Formula  Space group  Functional  Net magnetic moment [μB/atom]
MoO3  P2/c  r2SCAN  0.00